- Bi2CmO4I (P4/mmm): r2SCAN shifted to the HSE06 gap refractive index at long wavelengths 2.37, electronic permittivity 5.60, refractive index at 589 nm 2.47, birefringence at long wavelengths 0.104, birefringence at 589 nm 0.121, onset of direct absorption at 1 per μm 3.20 eV